ferroelectric orthorhombic HfO₂, Y-on-Hf substitution complexed with interstitial H (Y_Hf–Hᵢ)
functional: r²SCAN
binding energy E_b for Y_Hf⁰ + Hᵢ⁺ -> (Y_Hf–Hᵢ)⁺ (energy released on pairing): 0.11 eV
binding energy E_b for Y_Hf⁻ + Hᵢ⁺ -> (Y_Hf–Hᵢ)⁰ (energy released on pairing): 0.25 eV
binding energy E_b for Y_Hf⁻ + Hᵢ⁻ -> (Y_Hf–Hᵢ)²⁻ (energy released on pairing): 0.24 eV